First-principles data

transition-state theory on optB88-vdW//r2SCAN+rVV10 (no better than guessing on published processes) gives the initial uptake of tetrakis(dimethylamido)titanium after the inhibitor acetylacetone (enol) (100 Pa; a layer with a one-molecule gap in each cell wherever it stays) on bare Ru(0001) as against amorphous SiO₂ with 4.1 × 10¹⁴ OH/cm² (precursor at 10 Pa) (remark: r2SCAN+rVV10 missed its lab check on sticking probabilities; first steps on ideal surfaces, not a film's selectivity; one patch of a glass that a learned potential made; the slab has a lower form; this approach missed its lab check on selectivity; uptake on Ru(0001) may be too high; uptake on SiO2 may be too high) a log10 of the uptake rate ratio of Ru(0001) to SiO₂ at 150 °C of 0.0, a log10 of the uptake rate ratio of Ru(0001) to SiO₂ at 250 °C of -0.1 and a log10 of the uptake rate ratio of Ru(0001) to SiO₂ at 350 °C of -1.1.